- In2Zn3Ge3N8 (Cmm2, No. 35), V(N)⁰ (next to 3 Ge and 1 In), 32-atom host supercell: r2SCAN mean outward relaxation of the nearest neighbours around the defect -0.049 Å, largest displacement of a host atom 0.499 Å
- Sn7CdO8 (Amm2, No. 38), V(Sn)⁰ (site 3 of 5), 32-atom host supercell: r²SCAN+D3(BJ) mean outward relaxation of the nearest neighbours around the defect 0.197 Å, largest displacement of a host atom 0.211 Å
- Sn3HfO8 (P2, No. 3), V(O)⁰ (site 1 of 4), 24-atom host supercell: r2SCAN mean outward relaxation of the nearest neighbours around the defect -0.030 Å, largest displacement of a host atom 0.445 Å
- Zn6TiZr5 (Cmmm, No. 65), V(Zr)⁰ (site 3 of 3), 36-atom host supercell: r2SCAN mean outward relaxation of the nearest neighbours around the defect -0.273 Å, largest displacement of a host atom 0.318 Å